Simulation summary

We ran RPBE on rescaled r2SCAN geometries on one I atom captured by the Si monovacancy in orthorhombic IrSi (Pnma) (I coordinated by 6 Ir and 4 Si) (remark: not checked against measurements; the lowest interstitial has a host atom off its site, which may take a high barrier to reach; the small cell strains the interstitial, raising its energy) and found that its binding energy of interstitial iodine to the vacancy excluding ZPE (positive for attraction) is 4.88 eV and its E$_b$(I–vacancy) for interstitial I (positive = bound, incl. r²SCAN ZPE) is 4.88 eV.